Sr$_{4}$Pt$_{2}$AuZn in P$\bar{6}$m2, #187 was studied in DFT-r2SCAN, where its enthalpy of formation equals -0.65 eV/atom.